[RPBE-D3(0) on r2SCAN+rVV10 geometries] one Cl2 molecule on free-standing monolayer h-BN with a ten-atom hole (two fused rings) whose 8 rim atoms each carry one H, the relaxed defect's two sides differ, and one is called the upper (remark: r2SCAN+rVV10 missed its lab check on the few such cases measured; bonds of the sheet break open; the molecule pulls one of the sheet's atoms from its place; HCl comes free of the sheet; one such state, which may not be the lowest): energy relative to the free gas (dissociated) = -2.62 eV
[rev-vdW-DF2 on r2SCAN+rVV10 geometries] single CH₄ molecule on a suspended graphene membrane with a nanopore left by one missing six-membered ring and 6 nitrogen atoms replacing the rim carbons (remark: r2SCAN+rVV10 missed its lab check on the few such cases measured; one such state, which may not be the lowest): energy relative to the free gas (dissociated and chemisorbed) = -0.74 eV
[RPBE-D3(0) on r2SCAN+rVV10 geometries] one Kr atom on free-standing monolayer h-BN with a ten-atom hole (two fused rings) whose 8 rim atoms each carry one H, the relaxed defect's two sides differ, and one is called the upper (remark: r2SCAN+rVV10 missed its lab check on the few such cases measured; partly strain, at r2SCAN+rVV10's lattice constant): transition-state energy ETS for crossing the membrane, relative to the free gas = 0.10 eV, barrier to pass through the sheet from its physisorption well on the upper side = 0.23 eV
[RPBE-D3(0) on r2SCAN+rVV10 geometries] Kr-graphene system (single atom, defect-free sheet, no substrate) (remark: r2SCAN+rVV10 missed its lab check on the few such cases measured; bonds of the sheet break open; partly strain, at r2SCAN+rVV10's lattice constant): transition-state energy ETS for crossing the membrane, relative to the free gas = 18.44 eV, energy barrier Eb for crossing the membrane from the physisorption well = 18.55 eV
[rev-vdW-DF2 on r2SCAN+rVV10 geometries] unsupported defect-free hexagonal BL SiO₂ carrying a single helium atom (remark: r2SCAN+rVV10 missed its lab check on the few such cases measured; partly strain, at r2SCAN+rVV10's lattice constant): transition-state energy ETS for crossing the membrane, relative to the free gas = 0.109 eV, energy barrier Eb for crossing the membrane from the physisorption well = 0.136 eV, overall translocation barrier relative to the in-pore binding site = 0.152 eV
[r2SCAN+rVV10] single Ar atom on a freestanding h-BN monolayer with one N vacancy, the relaxed defect's two sides differ, and one is called the upper (remark: r2SCAN+rVV10 missed its lab check on the few such cases measured): transition-state energy ETS for crossing the membrane, relative to the free gas = 8.48 eV, adsorption energy (in its physisorption well on the upper side, negative if bound) = -0.107 eV, barrier to pass through the sheet from its physisorption well on the upper side = 8.59 eV
[HSE06-D3(BJ) on r2SCAN+rVV10 geometries] unsupported defect-free monolayer hexagonal BN carrying a single neon atom (remark: r2SCAN+rVV10 missed its lab check on the few such cases measured; bonds of the sheet break open; partly strain, at r2SCAN+rVV10's lattice constant): transition-state energy ETS for crossing the membrane, relative to the free gas = 12.42 eV, energy barrier Eb for crossing the membrane from the physisorption well = 12.45 eV
[rev-vdW-DF2 on r2SCAN+rVV10 geometries] one Ar atom on free-standing graphene with a divacancy whose 4 rim atoms are replaced by O (remark: r2SCAN+rVV10 missed its lab check on the few such cases measured; partly strain, at r2SCAN+rVV10's lattice constant): transition-state energy ETS for crossing the membrane, relative to the free gas = 5.49 eV, energy barrier Eb for crossing the membrane from the physisorption well = 5.61 eV
[rev-vdW-DF2 on r2SCAN+rVV10 geometries] single Ne atom on a freestanding 1H-MoS₂ monolayer with one S vacancy in the top surface (remark: r2SCAN+rVV10 missed its lab check on the few such cases measured; partly strain, at r2SCAN+rVV10's lattice constant): transition-state energy ETS for crossing the membrane, relative to the free gas = 8.14 eV, barrier to pass through the sheet from its physisorption well on the upper side = 8.19 eV
[HSE06-D3(BJ) on r2SCAN+rVV10 geometries] one N2 molecule on free-standing monolayer 1H-MoS2 with one S vacancy in the upper face (remark: r2SCAN+rVV10 missed its lab check on the few such cases measured; one such state, which may not be the lowest): energy relative to the free gas (chemisorbed) = 0.228 eV
[RPBE-D3(0) on r2SCAN+rVV10 geometries] one H2 molecule on free-standing pristine monolayer InSe (remark: r2SCAN+rVV10 missed its lab check on the few such cases measured; partly strain, at r2SCAN+rVV10's lattice constant): transition-state energy ETS for crossing the membrane, relative to the free gas = 1.78 eV, energy barrier Eb for crossing the membrane from the physisorption well = 1.83 eV, overall translocation barrier relative to the in-pore binding site = 1.20 eV
[r2SCAN+rVV10] one He atom on free-standing monolayer h-BN with a four-atom hole (one N and its three neighbours) whose 6 rim atoms are replaced by O (remark: r2SCAN+rVV10 missed its lab check on the few such cases measured): transition-state energy ETS for crossing the membrane, relative to the free gas = 0.090 eV, adsorption energy E_ads in the physisorbed state (negative when bound) = -0.021 eV, energy barrier Eb for crossing the membrane from the physisorption well = 0.111 eV
[r2SCAN+rVV10] one H2 molecule on free-standing monolayer 1H-WSe2 with two Se vacancies, one in each face and as close as they can be (remark: r2SCAN+rVV10 missed its lab check on the few such cases measured; the gas bonds to the opening on its way, and may stay there; the molecule splits and forms again on the way; the molecule can also react with the sheet): transition-state energy ETS for crossing the membrane, relative to the free gas = 1.06 eV, energy barrier Eb for crossing the membrane from the physisorption well = 1.14 eV
[rev-vdW-DF2 on r2SCAN+rVV10 geometries] one Ne atom on free-standing graphene with a six-atom hole (one ring) (remark: r2SCAN+rVV10 missed its lab check on the few such cases measured; partly strain, at r2SCAN+rVV10's lattice constant): transition-state energy ETS for crossing the membrane, relative to the free gas = 0.158 eV, energy barrier Eb for crossing the membrane from the physisorption well = 0.196 eV
[RPBE-D3(0) on r2SCAN+rVV10 geometries] one He atom on free-standing graphene with a Stone-Wales defect (remark: r2SCAN+rVV10 missed its lab check on the few such cases measured; partly strain, at r2SCAN+rVV10's lattice constant): transition-state energy ETS for crossing the membrane, relative to the free gas = 5.50 eV, energy barrier Eb for crossing the membrane from the physisorption well = 5.53 eV
[HSE06-D3(BJ) on r2SCAN+rVV10 geometries] single Ne atom on a freestanding 1H-WS₂ monolayer with one S vacancy in the top surface (remark: r2SCAN+rVV10 missed its lab check on the few such cases measured; partly strain, at r2SCAN+rVV10's lattice constant): transition-state energy ETS for crossing the membrane, relative to the free gas = 9.50 eV, barrier to pass through the sheet from its physisorption well on the upper side = 9.55 eV
[HSE06-D3(BJ) on r2SCAN+rVV10 geometries] isolated NH₃ molecule on defect-free, free-standing hexagonal bilayer SiO₂ (remark: r2SCAN+rVV10 missed its lab check on the few such cases measured; partly strain, at r2SCAN+rVV10's lattice constant): transition-state energy ETS for crossing the membrane, relative to the free gas = 0.90 eV, energy barrier Eb for crossing the membrane from the physisorption well = 1.04 eV, overall translocation barrier relative to the in-pore binding site = 0.92 eV